formula	system	method	remark	energy relative to the polar Pca21 film [meV per formula unit]
polar orthorhombic (Pca21) ZrO2 with Ce on 6.25% of the cation sites	clamped to the polar phase's (111) plane at +1% biaxial strain, in its own lowest orientation, one quasi-random Zr30Ce2O64 cell	HSE06 on r2SCAN+rVV10 geometries	not checked against measurements	0.0
Y-substituted polar orthorhombic Hf₀.₅Zr₀.₅O₂ with Y on 12.5% of cation sites and 3.12% of the O sites vacant to compensate it	clamped to the polar phase's (111) plane at 0% biaxial strain, in its own lowest orientation, one quasi-random Hf14Zr14Y4O62 cell	DFT (LDA)	not checked against measurements	0.0
Ce-substituted HfO₂ with the tetragonal P42/nmc structure and an Ce cation fraction of 12.5%	clamped to the polar phase's (111) plane at +2% biaxial strain, in its own lowest orientation, one quasi-random Hf28Ce4O64 cell	DFT (LDA)	the same calculation in r2SCAN+rVV10 missed its lab check; the tetragonal cell is distorted, and is tetragonal only on average	17.4
Zn-doped m-ZrO₂ (P21/c), 3.12 cat% Zn, with 1.56% compensating O vacancies	clamped to the polar phase's (001) plane at -2% biaxial strain, in its own lowest orientation, one quasi-random Zr31ZnO63 cell	DFT (LDA)	not checked against measurements	-26.2
non-polar orthorhombic (Pbcn) HfO2 with N on 3.12% of the anion sites and compensating vacancies on 1.56% of the O sites	clamped to the polar phase's (111) plane at +2% biaxial strain, in its own lowest orientation, Hf32O61N2 cell	DFT-PBEsol	not checked against measurements	56.4
N-doped monoclinic Hf₀.₅Zr₀.₅O₂ (P21/c) with N on 3.12% of anion sites and charge-compensating vacancies on 1.56% of O sites	clamped to the polar phase's (111) plane at 0% biaxial strain, in its own lowest orientation, one quasi-random Hf16Zr16O61N2 cell	DFT-r2SCAN	not checked against measurements; the monoclinic phase is strongly distorted	21.5
tetragonal (P42/nmc) ZrO2	clamped to the polar phase's (101) plane at +1% biaxial strain, in its own lowest orientation	r2SCAN+rVV10	this method missed its lab check	24.3
antipolar orthorhombic Pbca Hf₀.₅Zr₀.₅O₂ with a tin cation fraction of 6.25%	clamped to the polar phase's (001) plane at -2% biaxial strain, in its own lowest orientation, one quasi-random Hf15Zr15Sn2O64 cell	DFT-r2SCAN	not checked against measurements	-34.8
tetragonal (P42/nmc) phase of HfO₂ doped with In on 6.25% of cation sites, with 1.56% of the O sites vacant for charge compensation	clamped to the polar phase's (001) plane at 0% biaxial strain, in its own lowest orientation, one quasi-random Hf30In2O63 cell	DFT-r2SCAN	the same calculation in r2SCAN+rVV10 missed its lab check; the tetragonal cell is distorted, and is tetragonal only on average	52.9
antipolar orthorhombic (Pbca) Hf0.5Zr0.5O2 with uncompensated vacancies on 3.12% of the O sites	clamped to the polar phase's (111) plane at +2% biaxial strain, in its own lowest orientation, one quasi-random Hf16Zr16O62 cell	HSE06 on r2SCAN+rVV10 geometries	not checked against measurements	-3.2
Lu-substituted polar orthorhombic ZrO₂ with Lu on 6.25% of cation sites and 1.56% of the O sites vacant to compensate it	clamped to the polar phase's (111) plane at 0% biaxial strain, in its own lowest orientation, one quasi-random Zr30Lu2O63 cell	DFT (LDA)	not checked against measurements	0.0
polar orthorhombic (Pca21) ZrO2 with uncompensated vacancies on 1.56% of the O sites	clamped to the polar phase's (001) plane at +2% biaxial strain, in its own lowest orientation, Zr32O63 cell	HSE06 on r2SCAN+rVV10 geometries	not checked against measurements	-10.5
antipolar orthorhombic (Pbca) HfO2 with Sc on 6.25% of the cation sites and compensating vacancies on 1.56% of the O sites	clamped to the polar phase's (001) plane at -1% biaxial strain, in its own lowest orientation, one quasi-random Hf30Sc2O63 cell	DFT (LDA)	not checked against measurements	-19.4
tetragonal (P42/nmc) phase of ZrO₂ doped with Sr on 6.25% of cation sites, with 3.12% of the O sites vacant for charge compensation	clamped to the polar phase's (001) plane at -2% biaxial strain, in its own lowest orientation, one quasi-random Zr30Sr2O62 cell	DFT-r2SCAN	the same calculation in r2SCAN+rVV10 missed its lab check	-8.9
polar orthorhombic (Pca21) Hf0.5Zr0.5O2 with Ba on 3.12% of the cation sites and compensating vacancies on 1.56% of the O sites	clamped to the polar phase's (111) plane at +3% biaxial strain, in its own lowest orientation, one quasi-random Zr16Hf15BaO63 cell	DFT (LDA)	not checked against measurements	0.0
tetragonal (P42/nmc) phase of Hf₀.₅Zr₀.₅O₂ doped with Sr on 6.25% of cation sites, with 3.12% of the O sites vacant for charge compensation	clamped to the polar phase's (001) plane at +2% biaxial strain, in its own lowest orientation, one quasi-random Hf15Zr15Sr2O62 cell	DFT (LDA)	the same calculation in r2SCAN+rVV10 missed its lab check; the tetragonal cell is distorted, and is tetragonal only on average	-11.1
Ca-doped antipolar orthorhombic Pbca HfO₂ with 6.25% Ca on the cation sites and 3.12% charge-compensating O vacancies on the O sites	clamped to the polar phase's (001) plane at -2% biaxial strain, in its own lowest orientation, one quasi-random Hf30Ca2O62 cell	DFT (LDA)	not checked against measurements	-50.9
Lu-doped m-HfO₂ (P21/c), 6.25 cat% Lu, with 1.56% compensating O vacancies	clamped to the polar phase's (111) plane at -2% biaxial strain, in its own lowest orientation, one quasi-random Hf30Lu2O63 cell	DFT-r2SCAN	not checked against measurements; the monoclinic phase is strongly distorted	-2.7
Sr-substituted polar orthorhombic HfO₂ with Sr on 6.25% of cation sites and 3.12% of the O sites vacant to compensate it	clamped to the polar phase's (111) plane at +2% biaxial strain, in its own lowest orientation, one quasi-random Hf30Sr2O62 cell	HSE06 on r2SCAN+rVV10 geometries	not checked against measurements; the polar phase is strongly distorted; the best-oriented polar phase is strongly distorted	0.0
Ba-doped m-HfO₂ (P21/c), 6.25 cat% Ba, with 3.12% compensating O vacancies	clamped to the polar phase's (001) plane at -2% biaxial strain, in its own lowest orientation, one quasi-random Hf30Ba2O62 cell	HSE06 on r2SCAN+rVV10 geometries	not checked against measurements; the monoclinic phase is strongly distorted	-11.8
Gd-doped antipolar orthorhombic Pbca HfO₂ with 6.25% Gd on the cation sites and 1.56% charge-compensating O vacancies on the O sites	clamped to the polar phase's (001) plane at +1% biaxial strain, in its own lowest orientation, one quasi-random Hf30Gd2O63 cell	r2SCAN+rVV10	not checked against measurements	-18.5
tetragonal (P42/nmc) ZrO2 with Be on 3.12% of the cation sites and compensating vacancies on 1.56% of the O sites	clamped to the polar phase's (001) plane at +2% biaxial strain, in its own lowest orientation, one quasi-random Zr31BeO63 cell	DFT (LDA)	the same calculation in r2SCAN+rVV10 missed its lab check; the tetragonal cell is distorted, and is tetragonal only on average	3.5
antipolar orthorhombic (Pbca) HfO2 with Ti on 12.5% of the cation sites	clamped to the polar phase's (001) plane at +2% biaxial strain, in its own lowest orientation, one quasi-random Hf28Ti4O64 cell	r2SCAN+rVV10	not checked against measurements	-11.9
La-doped antipolar orthorhombic Pbca ZrO₂ with 6.25% La on the cation sites and 1.56% charge-compensating O vacancies on the O sites	clamped to the polar phase's (111) plane at +1% biaxial strain, in its own lowest orientation, one quasi-random Zr30La2O63 cell	DFT (LDA)	not checked against measurements	-7.1
Y-substituted polar orthorhombic ZrO₂ with Y on 12.5% of cation sites and 3.12% of the O sites vacant to compensate it	clamped to the polar phase's (001) plane at +2% biaxial strain, in its own lowest orientation, one quasi-random Zr28Y4O62 cell	DFT-r2SCAN	not checked against measurements; a more distorted form of the stress-free polar phase is lower	-16.1
Nd-doped antipolar orthorhombic Pbca HfO₂ with 6.25% Nd on the cation sites and 1.56% charge-compensating O vacancies on the O sites	clamped to the polar phase's (111) plane at 0% biaxial strain, in its own lowest orientation, one quasi-random Hf30Nd2O63 cell	HSE06 on r2SCAN+rVV10 geometries	not checked against measurements	-6.8
polar orthorhombic (Pca21) HfO2 with Ti on 6.25% of the cation sites	clamped to the polar phase's (111) plane at -2% biaxial strain, in its own lowest orientation, one quasi-random Hf30Ti2O64 cell	DFT-r2SCAN	not checked against measurements	-0.4
oxygen-deficient tetragonal HfO₂ (P42/nmc), 3.12% of O sites vacant with no charge compensation	clamped to the polar phase's (001) plane at -2% biaxial strain, in its own lowest orientation, Hf32O62 cell	HSE06 on r2SCAN+rVV10 geometries	the same calculation in r2SCAN+rVV10 missed its lab check	53.4
tetragonal (P42/nmc) phase of Hf₀.₅Zr₀.₅O₂ doped with Sc on 12.5% of cation sites, with 3.12% of the O sites vacant for charge compensation	clamped to the polar phase's (001) plane at -2% biaxial strain, in its own lowest orientation, one quasi-random Hf14Zr14Sc4O62 cell	r2SCAN+rVV10	this method missed its lab check; the polar phase is strongly distorted	-7.7
antipolar orthorhombic (Pbca) HfO2 with Y on 6.25% of the cation sites and Ta on 6.25% of the cation sites	clamped to the polar phase's (001) plane at -2% biaxial strain, in its own lowest orientation, one quasi-random Hf28Y2Ta2O64 cell	DFT-PBEsol	not checked against measurements	-45.0
tetragonal (P42/nmc) phase of HfO₂ doped with Al on 12.5% of cation sites, with 3.12% of the O sites vacant for charge compensation	clamped to the polar phase's (111) plane at 0% biaxial strain, in its own lowest orientation, one quasi-random Hf28Al4O62 cell	DFT-r2SCAN	the same calculation in r2SCAN+rVV10 missed its lab check; a more distorted form of the stress-free polar phase is lower; the tetragonal cell is distorted, and is tetragonal only on average	-50.2
tetragonal (P42/nmc) phase of Hf₀.₅Zr₀.₅O₂ doped with Lu on 6.25% of cation sites, with 1.56% of the O sites vacant for charge compensation	clamped to the polar phase's (001) plane at 0% biaxial strain, in its own lowest orientation, one quasi-random Hf15Zr15Lu2O63 cell	DFT-r2SCAN	the same calculation in r2SCAN+rVV10 missed its lab check; the tetragonal cell is distorted, and is tetragonal only on average	34.6